Within HSE06 (partly with r2SCAN force constants) + T-matrix, a substitutional rhodium dopant in diamond (carbon) (charge +1) (remark: not checked against measurements; from a small supercell, whose images affect the defect strongly) is found to have a lowest resonant phonon-scattering frequency, sharp or broad, from the scattering phase shifts of 6.1 THz.

Within r2SCAN + T-matrix, indium replacing silicon in 4H-silicon carbide [#186] (4H polytype, hexagonal (h) Si site, charge -1) (remark: not checked against measurements; the defect's scattering is probably a little low; a charged defect's resonance can depend on the cell's size) is found to have a lowest resonant phonon-scattering frequency, sharp or broad, from the scattering phase shifts of 4.5 THz.

Within r2SCAN + T-matrix, a silicon interstitial in w-aluminum nitride (charge +4) (remark: not checked against measurements; the defect's scattering is probably a little low; a charged defect's resonance can depend on the cell's size; rough, as an atom is too loosely held to be harmonic) is found to have a lowest resonant phonon-scattering frequency, sharp or broad, from the scattering phase shifts of 1.9 THz.

Within HSE06 (partly with r2SCAN force constants) + T-matrix, beryllium replacing zinc in ZnInGaO4 (indium gallium zinc oxide) [#160] (ordered model, neutral) (remark: not checked against measurements; the real, disordered material conducts heat much less well) is found to have a lowest resonant phonon-scattering frequency, sharp or broad, from the scattering phase shifts of 3.1 THz.

Boron replacing arsenic in zinc blende gallium arsenide [#216] (charge -2) was studied in PBEsol (partly with r2SCAN force constants) + T-matrix (remark: not checked against measurements; the defect's scattering is probably a little low; a charged defect's resonance can depend on the cell's size), where its lowest resonant phonon-scattering frequency, sharp or broad, from the scattering phase shifts equals 3.3 THz.

Interstitial H in diamond cubic Si [Fd-3m] (charge -1) was studied in PBEsol (partly with r2SCAN force constants) + T-matrix (remark: not checked against measurements; from a small supercell, whose images affect the defect strongly), where its lowest resonant phonon-scattering frequency, sharp or broad, from the scattering phase shifts equals 2.9 THz.

Boron replacing oxygen in periclase (magnesium oxide) (neutral, 3 unpaired electrons) was studied in r2SCAN + T-matrix (remark: not checked against measurements; leaves out scattering by the defect's spin or reorientation), where its lowest resonant phonon-scattering frequency, sharp or broad, from the scattering phase shifts equals 9.9 THz.

Within HSE06 (partly with r2SCAN force constants) + T-matrix, an aluminum interstitial in c-boron nitride (charge +1) (remark: not checked against measurements; the defect's scattering is probably a little low; a charged defect's resonance can depend on the cell's size; from a small supercell, whose images affect the defect strongly) is found to have a lowest resonant phonon-scattering frequency, sharp or broad, from the scattering phase shifts of 5.9 THz.